We ran vdW-DF3-opt2 on lanthanum diselenide in Immm ((010) in-plane biaxial strain of +1.5%) and found that its average volume per atom is 30 Å3/atom.
When FeMoAl in P-3m1 is calculated with GAM (remark: not the ground state), the formation enthalpy is 0.0 eV atom⁻¹.
When ZrAu<sub>4</sub> in I4/m is calculated with DFT (PBEsol) (remark: without LO-TO splitting), the highest phonon wavenumber at q = 0 (without LO–TO splitting) is 177 cm^-1.
We ran rVV10 on NaLiCdSnTe<sub>4</sub> in I-4 (remark: doubtful: the cell and its end members may not have kept one structure) and found that its mixing energy relative to Na<sub>2</sub>CdSnTe<sub>4</sub> and Li<sub>2</sub>CdSnTe<sub>4</sub> in the I-4 structure is -2.079 meV per atom.